Calculated properties

r2SCAN meta-GGA gives a (11-20)-oriented Ba2Ga6PdPt surface [R-3m, rhombohedral] (slab thickness = 9.8 Å) (remark: doubtful: the cells may differ in a second way, such as a distortion that only some of them made, so their differences needn't come from the stated change) a work function of 3.8 eV.
HSE06 hybrid DFT predicts that a (1 0 0)-oriented CGeSi2 surface [Fmm2, orthorhombic] (slab thickness = 5.2 Å) has an electron affinity of 4.5 eV.
r2SCAN meta-GGA gives CuNb2Ti [P4mm, tetragonal] a lattice constant a of 3.289 Å and a lattice constant c of 5.981 Å.
r2SCAN meta-GGA predicts that the (110) surface of ZrTa3Ga2 [Fmm2] (4.5 Å film) has a mean distance to the nearest neighbour of 2.656 Å, a distance between the film's outermost nuclei of 3.016 Å and a shortest distance between two atoms of 2.590 Å.
r2SCAN meta-GGA predicts that the (110) surface of MgVRu2 [P4/mmm] (6.3 Å film) (remark: doubtful) has a density of states within about 0.2 eV of the Fermi level of 0.922 states/eV per atom.
r2SCAN meta-GGA gives a (1 1 0)-oriented Cd2OS surface [I-42d, tetragonal] (slab thickness = 7.7 Å) a theoretical smallest direct gap of 1.384 eV.
r2SCAN+SOC gives the point defect Ag_Pt (4-fold site) in Al4Ca2PdPt3 [P-4m2, tetragonal] (1 of 12 replaced) a density of states within about 0.4 eV of the Fermi level of 0.460 states/eV per atom.
PET-OMat-S (machine-learned potential) predicts that the point defect Si_Al (q = 0) in AlN3SiSr [P21, monoclinic] (pure-element reservoirs, 48-atom supercell) has a defect formation energy of 0.5 eV.
HSE06 hybrid DFT predicts that V substituting for Zn in ZnAl2O4 spinel [Fd-3m] (1 in 8) has a theoretical widest gap near the Fermi level of 3.147 eV, a net spin moment of the cell of 3 μB and a largest spin moment on one atom of 2.602 μB.
HSE06 hybrid DFT predicts that Co [Fm-3m] has a theoretical band gap of 0.0 eV. Experimentally, it has a band gap of 0 eV (A1, metallic, no gap).
r2SCAN meta-GGA gives the point defect Ga_In (q = 0) (site 1 of 2) in ordered In0.25Ga0.375Al0.375Sb [P1, triclinic] (pure-element reservoirs, 32-atom supercell) a defect formation energy of 0.0 eV.
r2SCAN meta-GGA gives the point defect V_I (q = 0) in a sheet of ordered ScSBr0.5I0.5 (36 atoms/cell) a height between the outermost atoms of 6.054 Å, a mean outward shift of the defect site's first shell of neighbours of 0.308 Å and a largest shift of a host atom of 0.309 Å.